Calculated properties

CdTe:P ([P] = 10^16.65 cm⁻³, growth temperature 800 °C, anion share 0.2) by r²SCAN (remark: in holes, at the solubility limit) → log10 of the doping limit in cm⁻³ 19.59